Calculated properties

Task: estimate the r2SCAN+rVV10 result for S/4H-SiC(11-20) at 7.5 S per nm², starting from the bare surface (1.07 nm² surface cell) (remark: this method missed its lab check on level shifts).
Answer: shift of the vacuum level from the unmodified surface, relative to the potential deep in the slab 0.29 eV